Computed values

Q: What does constrained RPA (on r2SCAN's bands without spin) give for VF$_4$ (P2$_1$/c) (bands: r2scan)?
A: The cRPA Hubbard U for the frontier d bands is 3.7 eV, the cRPA U/W ratio of the frontier d bands is 3.77 and the ratio of the intersite electron-transfer energy cost to the hopping-induced orbital broadening is 3.69.